[r²SCAN+rVV10] α-cristobalite SiO2(101) with 4.9 single silanols per nm², reaction O-GaEt2* + H → O-GaEt(CH2CH2)* + H2 (hydrogen abstraction by a radical; following O-H* + GaEt3 → O-GaEt2* + C2H6; the grafted Ga is bonded to one O and one OH of the surface), 1.63 nm² cell: E_HOMO − E_vac of the slab before the reaction step = -6.14 eV, vacuum-referenced LUMO level of the slab prior to the reaction = -1.47 eV, change in outward dipole moment per cell from the initial surface to the transition state = -0.15 e Å
[r²SCAN+rVV10] H-terminated Si(110) (one H per surface Si atom), etch step (*Si)(*SiH)Si(OH)2 + H2O(g) → (*SiH)Si(OH)3 + *SiH (H2O breaking the Si-Si back bond; once the site has reacted with 1 H2O), 1.25 nm² surface cell (remark: its k-points omit Γ, so the gap may be too wide): E_HOMO − E_vac of the slab before reaction = -5.18 eV, E_LUMO − E_vac of the slab before reaction = -3.14 eV
[r²SCAN+rVV10] hydrogen-passivated Si0.5Ge0.5(100)-2×1 surface with a single H bonded to every dimer atom, etch step H2O2(g) → H2O (near the surface, with no covalent bond to it) + O (on a further Ge and a further Si), with the surface's Ge-Si parted (the first reaction of H2O2 near the Ge-Si dimer bond of (*Ge)(*Si)(*SiH)GeH), at a site with one Ge that starts bonded to H at 1.54, Si at 2.40, Si at 2.46 and Ge at 2.44 Å, 1.22 nm² cell (remark: its k-points omit Γ, so the gap may be too wide; one random arrangement of the alloy): E_HOMO − E_vac of the slab before reaction = -5.06 eV, E_LUMO − E_vac of the slab before reaction = -3.38 eV
[r²SCAN+rVV10] β-Si3N4(0001) with 6.0 NH2 and 6.0 NH per nm², etch step (*N)2(*NH)Si(SH) + HF(g) + H2O(g) → (*N)2SiF(SH) + *NH2 + H2O(g) (HF breaking the Si-N back bond (to *NH), with H2O as the proton's relay), 1.50 nm² cell: E_HOMO − E_vac of the slab before reaction = -4.55 eV, E_LUMO − E_vac of the slab before reaction = -0.64 eV
[r²SCAN+rVV10] H-terminated Ge(111) (one H per surface Ge atom), etch step (*Ge)GeF3 + F2(g) → *GeF + GeF4(g) (F2 breaking the last Ge-Ge back bond; once the site has reacted with 2 HF), 1.25 nm² surface cell (remark: its k-points omit Γ, so the gap may be too wide): E_HOMO − E_vac of the slab before reaction = -5.44 eV, E_LUMO − E_vac of the slab before reaction = -3.98 eV
[r²SCAN+rVV10] hydroxylated α-Al2O3(0001) surface with 15.3 nm⁻² of bridging OH, reaction O-H* + (O)2Zr(NMe2)2* → (O)3Zr(NMe2)* + HNMe2 (later ligand exchange; following O-H* + Zr(NMe2)4 → O-Zr(NMe2)3* + HNMe2 and then O-H* + O-Zr(NMe2)3* → (O)2Zr(NMe2)2* + HNMe2; the grafted Zr is bonded to two O and one OH of the surface), 1.37 nm² supercell: position of the slab's highest filled level on the vacuum scale following the reaction and release of any volatile product = -4.67 eV, post-reaction slab LUMO (vs. vacuum, any volatile product removed) = -0.81 eV, change in slab dipole per cell along the outward normal from before to after the step, once any volatile product has left = -0.02 e Å